Task: estimate the r²SCAN+U result for SrMoO<sub>3</sub> in #72.
Answer: m<sub>h</sub>* (∥ a) 1.8 mₑ and b-axis hole effective mass 1.9 mₑ